Formula; Symmetry; System; Method; Remark; Highest power factor over relaxation time (300 K) [×10¹⁰ W/(m K² s)]; Highest power factor over relaxation time (600 K) [×10¹⁰ W/(m K² s)]; Highest power factor over relaxation time (900 K) [×10¹⁰ W/(m K² s)]
Ba2Cu2S3; C2/m; conduction electrons; r2SCAN+SOC; The undoped crystal's own electrons and holes change the coefficient by 10 μV/K or more up to 10¹⁹ per cm³ at 900 K, and the second set's often at heavier doping and lower temperature too. Those values hang on the gap, and on giving electrons and holes the same relaxation time. r2SCAN usually makes a gap too narrow. HSE06 gives these bands a gap of 1.49 eV; 5.6; 15; 27